Computed values

| crystal | space group | method | result |
|---|---|---|---|
| Ca2Ga4SO7 | R3m | G0W0+BSE | refractive index at 589 nm with excitons 2.107 |
| Cs₃SO₄H | P4̄3m, cubic | AM05 | volume 24.1 Å³/atom |